When tetragonal SrCaTi2O6 (#121) (+4.5% shear strain between [100] and [001]) is calculated with r2SCAN+D3(BJ) (remark: doubtful), the hole mass (harmonic mean over directions) is 2.158 m_e.

We ran DFT-HSE06 on rhombohedral Li5F3Cl2 (#166) and found that its computed smallest direct gap is 6.238 eV.

We ran DFT-HSE06 on tetragonal LiMn2InTe4 (#121) and found that its computed smallest direct gap is 2.539 eV and its largest spin moment on one atom is 4.429 μB.

When cubic Cu3Bi (#225) is calculated with PET-MAD-S 1.6 (machine-learned potential), the volume is 15.9 Å³ per atom.